First-principles data

tetragonal rutile O2Sn, Cu_Sn, net spin 3 μB at charge 0 and 2 μB at charge -1 by DD-r2SCAN (remark: the spin is unsure; such values missed their lab check) -> FWHM at 0 K of the luminescence from electron capture by a centre of charge 0 0.52 eV
Ag diffusion along the Σ3 (111)[1-10] symmetric tilt grain boundary in bcc Mo by RPBE (remark: the same calculation in r2SCAN missed its lab check) -> migration energy of the Ag–vacancy pair on Mo sites along [1-10] 1.22 eV, migration energy of the Ag–vacancy pair on Mo sites along [11-2] 1.22 eV, barrier to silver migration by an interstitial or interstitialcy mechanism along [1-10] 1.29 eV, barrier to silver migration by an interstitial or interstitialcy mechanism along [11-2] 1.29 eV
amorphous oxide with a metal composition of In:Ga:Zn = 10:1:1, O atom (bonded to 3 In; to 4 In without the defect; 2.97 Å from the defect) at interstitial H (charge +1; as a hydroxyl; nearest metals In at 2.6 Å, In at 2.6 Å, Zn at 2.7 Å, In at 2.8 Å and In at 3.3 Å) by HSE06 on r2SCAN geometries (remark: such values missed their lab check; a learned potential made the glass) -> ¹⁷O quadrupole coupling constant (C_Q) 5.19 MHz
ZrSi2 [Cmcm], Be migration by the vacancy mechanism, on Si's site, paired with a vacancy of Si, axes c < a < b by RPBE on r2SCAN geometries (remark: not checked against measurements) -> Eb(solute–vacancy), with Eb > 0 for attraction -0.24 eV
clean wurtzite ZnO(10-10), ordered monolayer of the carboxylic acid C11H5F17O2 (R-COOH → RCOO* + H*, R = 1H,1H,2H,2H-perfluorodecyl, H* on a surface anion) by rev-vdW-DF2 (remark: this kind of calculation missed its lab check) -> surface density that minimises the energy per adsorbed molecule (1.99, 2.39 and 2.98 compared) 2.98 molecules/nm²
reaction SiH3CH3* → CH3* + SiH3* on Ni-terminated δ-Ni2Si(100) (axes b < a < c) precovered with 2.9 CH2CHCH2 per nm², 1.05 nm² cell by optB88-vdW//rev-vdW-DF2 (remark: the same calculation in rev-vdW-DF2 missed its lab check on clean surfaces' barriers; the layer rearranges into a higher form than its reference, and a lower one may exist; the barrier may be too high, as the path starts above the reactants' lowest state; an earlier saddle may be higher) -> Ea from the adsorbed reactant 1.26 eV, reverse reaction barrier with respect to separately adsorbed products 0.85 eV
hydroxylated anatase TiO2(001), with 4.7 terminal OH per nm², reaction O-TiF3* + H2O → O-TiF2(OH)* + HF (co-reactant's ligand exchange; following O-H* + TiF4 → O-TiF3* + HF; the grafted Ti is bonded to one O and one OH of the surface), 1.28 nm² cell by transition-state theory on HSE06-D3(BJ)//r2SCAN+rVV10 (remark: r2SCAN+rVV10 missed its lab check on barriers; the products lie above the transition state) -> log k (base 10, s⁻¹) referenced to the adsorbed state, T = 300 °C 5.6, log k (base 10, s⁻¹) referenced to the adsorbed state, T = 400 °C 6.6
tetragonal molybdenum silicide MoSi2 [I4/mmm], Co diffusing interstitially by RPBE on r2SCAN geometries (remark: not checked against measurements) -> migration energy in the (001) plane 3.23 eV, upper-bound activation energy for migration in three dimensions 3.42 eV
Rh [Fm-3m], (320) surface, unreconstructed, vicinal to (110) by PBEsol (remark: not checked against measurements) -> surface formation energy 3.00 J/m2
amorphous Si2N2O with 1.7 NH2, 3.4 OH and 3.4 NH per nm², after adsorbing 6.8 HCl per nm², removal of one surface atom as H2O(g), 1.18 nm² cell by r2SCAN+rVV10 (remark: not checked against measurements; a rebuilt layer, which a real surface needn't reach; an upper bound; one patch of a glass that a learned potential made; the starting surface has a lower form) -> lowest removal energy found among the sites, with any ligands supplied by the surface 1.63 eV
HfO2 on Si(001), Si dangling bond (backed by three Si) (charge 0; spin moment 1 μB; 0.7 Å into the Si from the interface; nearest its centre are Si at 0.0 Å, Si at 2.3 Å and Si at 2.3 Å) in a stack by PBEsol on HSE06 geometries (remark: atoms' shifts narrowly missed their lab check; one small model of the interface) -> change in initial-state Si 2p binding energy caused by the defect at one atom 3.5 Å from its centre 0.02 eV, change in initial-state Hf 4f binding energy caused by the defect at one atom 3.7 Å from its centre -0.01 eV, change in initial-state Si 2p binding energy caused by the defect at one atom 3.8 Å from its centre 0.02 eV, change in initial-state Si 2p binding energy caused by the defect at one atom 3.9 Å from its centre 0.00 eV, defect-induced ΔEB(Si 2p) (initial state, averaged over 4 atoms 4.0 Å from the defect center) 0.01 eV, change in initial-state O 1s binding energy caused by the defect at one atom 4.0 Å from its centre 0.00 eV
Ga2O3 with an amorphous structure, O atom (bonded to 3 Ga; 2.93 Å from the defect) at an O vacancy (charge 0; the missing O was bonded to 3 Ga; nearest metals Ga at 1.4 Å, Ga at 1.6 Å, Ga at 2.3 Å, Ga at 3.1 Å and Ga at 3.6 Å) by r2SCAN (remark: such values missed their lab check; a learned potential made the glass) -> ¹⁷O quadrupole coupling constant (C_Q) 6.38 MHz, quadrupole asymmetry parameter η 0.64
the C54 TiSi2(001) / 7 atomic planes of N-terminated rock-salt TaN(111) / C54 TiSi2(001) junction, listed from the bottom up, matched at 3:7:3 surface cells, strained by up to 0.4%, each crystal's close-packed rows turned from the last one's by 18° then 18°, with a the shortest axis and c the longest by PBEsol + Landauer transport (remark: the same calculation in r2SCAN missed its lab check on sharp joins of pure metals; an idealized interface; a layer is distorted or partly rebuilt) -> areal resistance 6.32 fΩ m², R̄ 77.3 %, areal Landauer conductance 0.1224 ×10¹⁵ S/m²
the reaction SiClCH3* → CH3* + SiCl* on Ni/Si-terminated NiSi(010) (axes b < a < c) by r2SCAN+rVV10//rev-vdW-DF2 (remark: the same calculation in rev-vdW-DF2 missed its lab check) -> Ea from the adsorbed reactant 0.76 eV
alpha-cristobalite SiO2 (101) surface carrying 4.9 × 10¹⁴ single silanols/cm², band of the O-H stretch of weakly hydrogen-bonded OH bonded to Hf and Si (mixed with the O-H stretch of hydrogen-bonded OH bonded to Si; one mode per cell) at the reacting site after the step O-HfCl3* + Me2NNH2 → O-HfCl2(NHNMe2)* + HCl (earlier: HfCl4 binds at O-H and loses Cl as HCl), 1.6 nm² cell by rev-vdW-DF2 (remark: such values missed their lab check in r2SCAN+rVV10; the product may have lower forms) -> ν̃_harm 3535 cm⁻¹
wurtzite AlN, H_i-Li_Al complex, charge 0, spin 1/2, about Cs symmetry, nucleus: Al with 4 N at 1.87 to 1.93 Å and 1 Li at 2.62 Å, 1.93 Å from the atom with the most spin by PBEsol on HSE06 geometries -> quadrupole coupling constant CQ(²⁷Al) 6.04 MHz, ∫(ρ↑ − ρ↓) dV over the atom's Voronoi cell 0.002 electrons
fluorine-on-oxygen substitutional defect in amorphous indium-gallium-zinc oxide (In:Ga:Zn molar ratio of 4:2:3), at an O site originally bonded to Ga at 1.88 Å, Zn at 2.05 Å, Zn at 2.06 Å, In at 2.41 Å by HSE06 (remark: a learned potential made the glass; not checked against measurements; one site in one model) -> Fermi level, counted upwards from the conduction band minimum, at which the ion takes two electrons and parts into a neutral O vacancy and a distant ion (charge +1) 0.62 eV
a-Ga-Zn-O (cation ratio Ga:Zn = 2:1), O atom (bonded to 2 Ga and 1 Zn; 3.58 Å from the defect) at an O vacancy (charge 0; the missing O was bonded to 3 Ga; nearest metals Ga at 1.5 Å, Ga at 1.9 Å, Ga at 2.2 Å, Ga at 3.1 Å and Zn at 3.4 Å) by r2SCAN (remark: such values missed their lab check; a learned potential made the glass; includes a lasting rearrangement of the glass) -> ¹⁷O quadrupole coupling constant (C_Q) 5.36 MHz, quadrupole asymmetry parameter η 0.29
gaseous ZrF4, name: zirconium tetrafluoride by binary-encounter-Bethe (BEB) theory on G0W0 levels//ωB97X-D3(BJ) (remark: not checked against measurements) -> σ_ion (total, electron impact, 500 eV) 5.11 Å², σ_ion (total, electron impact, 1000 eV) 3.26 Å²
β-Si3N4(10-10) with 4.5 NH2 and 4.5 NH per nm², etch step (*N)2SiF2 + HF(g) + H2O(g) → (*N)SiF3 + *NH + H2O(g) (HF breaking the Si-N back bond, with H2O as the proton's relay; once the site has reacted with 1 HF), 1.32 nm² cell by r2SCAN+rVV10 (remark: this method missed its lab check on barriers; a lower path may exist) -> activation energy from the adsorbed state 2.15 eV, TS energy relative to isolated reactants 0.60 eV, Ea,rev (from adsorbed products) 2.36 eV
extra Sn atom in amorphous hydrogenated SiC (SiC:H) containing 42% H, mean over cells' lowest sites by r2SCAN+rVV10 on r2SCAN geometries (remark: not checked against measurements; the glass is a bond-switching model) -> trap level Et − Ev (+/0) 0.24 eV
substitutional Ga on the Ti site in amorphous Ru50Ti50, mean over sites by r2SCAN (remark: not checked against measurements; a learned potential made the glass; only 1 site gave a value; sites were chosen for an easy hop of the host's atom) -> binding energy of the solute–V_Ti pair at neighbouring sites (positive = bound) 0.12 eV, migration barrier into a neighboring Ti vacancy 1.04 eV
(11-20)-oriented α-AlF3, reaction Al* + 3 F* + 3 HI(g) → Al vacancy + AlI3(g) + 3 HF(g) at a top Al atom (originally bonded to 5 F), 1.39 nm² cell by HSE06-D3(BJ)//r2SCAN+rVV10 (remark: r2SCAN+rVV10 missed its lab check on which materials etch) -> overall reaction energy per removed atom 4.47 eV
amorphous In-Ga-Zn oxide (In:Ga:Zn = 2:1:2), O atom (bonded to 2 In and 1 Zn at 1.93 to 2.20 Å), defect-free, quenched sample 6 by r2SCAN (remark: such values missed their lab check; a learned potential made the glass) -> ¹⁷O quadrupole coupling constant (C_Q) 5.64 MHz, quadrupole asymmetry parameter η 0.52